Simulation summary

With DFT-r2SCAN, we obtain for Zr4MnZn3 (P4/mmm) an average net Bader charge per Zr atom of 1.09 e, an average net Bader charge per Mn atom of -0.99 e and an average net Bader charge per Zn atom of -1.12 e.